PBEsol ΔSCF on r2SCAN+rVV10 geometries predicts that a surface Ti atom (bonded to 5 O, and to I of the adsorbate; 1.5 Å below the adsorbate-free surface's top heavy atom) beside reacted SiH2I2 (split into H2ISi (on O) and I (on Ti)) on hydroxylated anatase TiO2(001), with 4.7 terminal OH per nm² (coverage 0.78 per nm²) (remark: its lab check passed, but had no case like this; the real surface's full reconstruction is left out; other products may be lower; less sure for a transition metal in a compound) has a core-level Ti 2p3/2 binding-energy shift (relative to the substrate's own line) of -0.40 eV.

r2SCAN ΔSCF on r2SCAN+rVV10 geometries predicts that a surface Ti atom (bonded to H and 5 N; 0.1 Å above the adsorbate-free surface's top heavy atom; one of 2 alike) beside the adsorbed product of the step H2 → H* + H* (H2 dissociates at a bond to H) on bare TiN(100) surface (adsorbed at an areal density of 0.86/nm²) (remark: its lab check passed, but had no case like this; the product may have lower forms) has a core-level Ti 2p3/2 binding-energy shift (relative to the substrate's own line) of 0.28 eV, an initial-state part of the Ti 2p3/2 shift (relative to the substrate's own line) of 0.18 eV and a final-state (screening) part of the Ti 2p3/2 shift (relative to the substrate's own line) of 0.10 eV.